Computed values

compound & space group & system & theory & calculated E$_{gap}$ [eV] & lab value \\
\hline
ZnCd$_{2}$Hg$_{3}$S$_{3}$Te$_{3}$(0 1 0) slab & Cm & film 19.5 angstroms in thickness & r2SCAN+rVV10 & 0.42 & - \\
AgAl(0 0 1) slab & I4$_{1}$/amd & film 8.4 angstroms in thickness & DFT (PBE) & 0.00 & - \\
α-WO$_{3}$(1 0 0) slab & P4/ncc & film 7.9 angstroms in thickness & HSE06 hybrid DFT & 3.46 & bulk WO3 (P21/c): band gap 2.7 eV (indirect) \\
HfTiO4 & C2 & (100) surface, 9.7 Å film & HSE06 hybrid DFT & 4.69 & HfTiO4 (orthorhombic, Pbcn): optical gap 3.42 eV (nanostructure, nanocrystalline sputtered film, allowed indirect transition, optical transmission) \\
MoSeTe & P$\bar{3}$m1 & nanosheet, thickness of 2 layers & GLLB-SC & 0.93 & - \\
CuZn(11$\bar{2}$0) slab & R$\bar{3}$m & film 5.2 angstroms in thickness & DFT-LDA & 0.00 & bulk CuZn (Pm-3m): band gap 0 eV (metallic, no gap) \\
InTeI & P2$_{1}$/c & nanosheet, 1 monolayer & HSE06@PBE & 2.01 & - \\
rutile VO2 & P42/mnm & (100) surface, 11.5 Å film & PBE+U & 0.00 & bulk VO2 (monoclinic M): band gap 0.7 eV (approximate, insulating low-temperature phase) \\